1. MnCoZn (P3m1): DFT-r2SCAN reflectivity for light of wavelength 450 nm 51 %, reflectivity for light of wavelength 550 nm 51 %, reflectivity for light of wavelength 633 nm 53 %, reflectivity for light of wavelength 650 nm 53 %
2. Mn2GaC MAX phase (P63/mmc): DFT-r2SCAN reflectivity for light of wavelength 450 nm 46 %, reflectivity for light of wavelength 550 nm 57 %, reflectivity for light of wavelength 633 nm 54 %, reflectivity for light of wavelength 650 nm 54 %
3. orthorhombic lanthanum ruthenium silicide La2Ru5Si4 (Fmmm): DFT-r2SCAN reflectivity for light of wavelength 450 nm 43 %, reflectivity for light of wavelength 550 nm 50 %, reflectivity for light of wavelength 633 nm 48 %, reflectivity for light of wavelength 650 nm 47 %
4. AgGe3Te4 (Imm2): r²SCAN+rVV10 reflectivity for light of wavelength 450 nm 67 %, reflectivity for light of wavelength 550 nm 70 %, reflectivity for light of wavelength 633 nm 70 %, reflectivity for light of wavelength 650 nm 69 %
5. hexagonal Ca-Mg-Cu compound Ca2Mg3Cu (P63/mmc): DFT-r2SCAN reflectivity for light of wavelength 450 nm 63 %, reflectivity for light of wavelength 550 nm 80 %, reflectivity for light of wavelength 633 nm 82 %, reflectivity for light of wavelength 650 nm 81 %
6. B2 ZrPd (Pm-3m): DFT-r2SCAN reflectivity for light of wavelength 450 nm 22 %, reflectivity for light of wavelength 550 nm 67 %, reflectivity for light of wavelength 633 nm 76 %, reflectivity for light of wavelength 650 nm 75 %
7. rhombohedral Zr2GeAs (R-3m): DFT-r2SCAN reflectivity for light of wavelength 450 nm 46 %, reflectivity for light of wavelength 550 nm 53 %, reflectivity for light of wavelength 633 nm 46 %, reflectivity for light of wavelength 650 nm 45 %
8. orthorhombic strontium silver aluminum silicide SrAg2AlSi (Imm2): DFT-r2SCAN reflectivity for light of wavelength 450 nm 55 %, reflectivity for light of wavelength 550 nm 44 %, reflectivity for light of wavelength 633 nm 46 %, reflectivity for light of wavelength 650 nm 47 %